Calculated properties

A chlorine-for-bromine substitution (Cl<sub>Br</sub>) in a sheet of Br6 Cu2 Mo1 (on 1 of 24 sublattice sites) was studied in GGA-PBEsol, where its lattice constant a equals 6.537 Å, its height between the outermost atoms equals 3.077 Å, its mean distance from the doped site to its 2 nearest neighbours equals 2.289 Å and its change in area per atom equals -0.341 %.

Within GGA-PBEsol, Ag2 Ba1 Se4 V1 in I222 is found to have a magnetic moment of 0.13 μB/atom.

The (110) surface of MoCo2Al in Fm-3m (4.1 Å film) was studied in r²SCAN, where its work function equals 4.78 eV.

a Cr4 V1 W3(110) slab in P4/mmm (10.5 Å thick film) was studied in HSEsol (remark: doubtful: it includes the strain energy of another functional's geometry), where its surface energy equals 3.94 J/m2.

an ordered Mg<sub>0.4</sub>Zn<sub>0.6</sub>Se(100) slab in I-4m2 (6.1 Å thick film) was studied in HISS, where its ionization potential equals 6.55 eV.

a C2 Sb1 Si1 Ti4(11-20) slab in P-6m2 (7.8 Å thick film) was studied in HSE, where its density of states within about 0.2 eV of the Fermi level equals 0.305 states/eV per atom.

Within r2SCAN-L, neutral platinum on the silver site (Pt<sub>Ag</sub>) (next to 8 Ag and 4 Pt) in Ag5 Pt7 in P2/m (supercell size: 24 atoms, chemical potential limit: Pt-rich) (remark: doubtful: it includes the strain energy of another functional's geometry) is found to have a formation energy of 0.10 eV.

Pt substituting for Zr in ZrV2O7 in Pa-3 (1 in 4) was studied in HSE, where its substitution energy equals 10.23 eV.

Neutral gallium on the arsenic site (Ga<sub>As</sub>) (next to 4 Ga) in As2 Ga4 In3 P5 in Cm (supercell of 42 atoms) was studied in LDA (remark: doubtful), where its net spin moment of the cell equals 0.000 μB and its largest spin moment on one atom equals 0.000 μB.

Cr1 F8 Mn2 Sr1 in Cmmm was studied in MS0 (remark: not the ground state), where its largest spin moment on one atom equals 4.637 μB.

a Ga2 Ir1 Zr1(010) slab in Cmcm (9.7 Å thick film) was studied in HSE, where its density of states within about 0.2 eV of the Fermi level equals 0.513 states/eV per atom.

A neutral vacancy on the antimony sublattice (V<sub>Sb</sub>) (site 3 of 10) in ordered In<sub>0.1</sub>Al<sub>0.9</sub>Sb in P1 (40 atoms per supercell, pure elements as reference) was studied in PET-OMAD-S (machine-learned potential), where its formation energy equals 3.10 eV.